{"compound": "SiZnZr2", "space_group": "#5", "system": "Mo on the Zr site (Mo_Zr) (next to 3 Si and 4 Zn), 1 in every 14 substituted", "method": "r2SCAN meta-GGA", "DOS within ~0.4 eV of EF [states/eV per atom]": 0.568}
{"compound": "MoTa2W", "space_group": "#99", "method": "EAM (force field)", "elastic constant C44 [GPa]": 109.0, "ν (Hill average)": 0.319, "longitudinal sound speed in the polycrystalline material [km s⁻¹]": 4.760, "shear sound speed (polycrystalline) [km s⁻¹]": 2.457, "Debye temperature (elastic) [K]": 320.0}
{"compound": "chalcopyrite cadmium germanium diarsenide", "system": "Li on the Cd site (Li_Cd), 1 in every 8 substituted", "method": "HSE06 hybrid DFT", "substitution energy [eV]": 0.21}
{"compound": "zinc aluminate spinel", "space_group": "#227", "system": "Ga on the Al site (Ga_Al), 1 in every 16 substituted", "method": "DFT-LDA", "computed largest energy gap near the Fermi level [eV]": 3.883, "computed occupied-unoccupied gap [eV]": 3.883}
{"compound": "Al6CoGa2 (10-10)", "space_group": "#189", "system": "slab thickness = 17.8 Å", "method": "HSE03", "remark": "doubtful: it includes the strain energy of another functional's geometry", "surface formation energy [J/m²]": 0.96}
{"compound": "Al5RhY", "space_group": "#123", "system": "neutral vacant Al site (Va_Al) (12-fold site), 56 atoms/cell", "method": "DFT (PBEsol)", "DOS within ~0.4 eV of EF [states/eV per atom]": 0.295}
{"compound": "Bi3K4S4SbSe4", "space_group": "#8", "method": "DFT (PBEsol)", "electron effective mass m* [m_e]": 0.21}
{"compound": "CaSc2Se4Y", "space_group": "#10", "system": "Pb on the Ca site (Pb_Ca), 1 in every 4 substituted", "method": "vdW-DF3-opt1", "DOS within ~0.4 eV of EF [states/eV per atom]": 0.564}
{"compound": "Te2Ti6Zn (10-10)", "space_group": "#189", "system": "slab thickness = 12.2 Å", "method": "r2SCAN meta-GGA", "DOS within ~0.2 eV of EF [states/eV per atom]": 1.196}
{"compound": "GaO3V", "space_group": "#194", "method": "SevenNet-0 (machine-learned potential)", "V/N [Å³/atom]": 10.9}
{"compound": "HfTi4C2N3", "space_group": "C2/m", "system": "(001) surface, 14.5 Å film", "method": "r2SCAN+SOC", "remark": "doubtful: it includes the strain energy of another functional's geometry", "surface formation energy [J/m²]": 2.51}
{"compound": "MgZrNi2Bi2", "space_group": "Fdd2", "method": "r2SCAN meta-GGA", "lattice parameter a [Å]": 8.793, "unit-cell edge length b [Å]": 8.795, "c lattice constant [Å]": 12.43}
{"compound": "iridium monoboride (100)", "space_group": "#129", "system": "slab thickness = 8.5 Å", "method": "r2SCAN meta-GGA", "mean distance to the closest neighbouring atom [Å]": 2.021, "height difference between the highest and lowest nuclei in the film [Å]": 7.102, "minimum atomic pair distance r_min [Å]": 1.942}
{"compound": "AlCuRh2", "space_group": "#123", "system": "Hg on the Al site (Hg_Al), 1 in every 8 substituted", "method": "HSEsol", "DOS within ~0.4 eV of EF [states/eV per atom]": 0.602}
{"compound": "GeMn4SiV2", "space_group": "#123", "method": "PBEsol+DMFT", "largest lasting magnetic moment of any d shell in the paramagnetic regime [μB]": 0.386, "largest unscreened (instantaneous) d-shell local moment [μB]": 1.905}
{"compound": "Ti2CAs", "space_group": "R-3m", "system": "(11-20) surface, 7.9 Å film", "method": "r2SCAN+SOC", "E_vac − EF [eV]": 4.30}